an adlayer of RuCp on Ru(10-11) (in-plane cell area 1.59 nm²) was studied in r2SCAN+rVV10//rev-vdW-DF2 (remark: not checked against measurements), where its average formation energy per adsorbed species at 0.6 per square nanometre, referred to solid ruthenium and the gases CH₄ and H₂ equals 4.77 eV, its average formation energy per adsorbed species at 1.3 per square nanometre, referred to solid ruthenium and the gases CH₄ and H₂ equals 4.79 eV, its average formation energy per adsorbed species at 1.9 per square nanometre, referred to solid ruthenium and the gases CH₄ and H₂ equals 4.85 eV, its average formation energy per adsorbed species at 2.5 per square nanometre, referred to solid ruthenium and the gases CH₄ and H₂ equals 4.86 eV, its average formation energy per adsorbed species at 3.2 per square nanometre, referred to solid ruthenium and the gases CH₄ and H₂ equals 4.97 eV and its average formation energy per adsorbed species at 3.8 per square nanometre, referred to solid ruthenium and the gases CH₄ and H₂ equals 5.04 eV. SiCl-covered Si-terminated CoSi₂(111) (in-plane cell area 1.12 nm²) was studied in r2SCAN+rVV10//rev-vdW-DF2 (remark: not checked against measurements; the surface itself rearranges), where its average formation energy ΔE_form per adsorbed species at 11.7 adsorbates/nm², with gaseous SiH₄, HCl and H₂ as references equals -0.89 eV.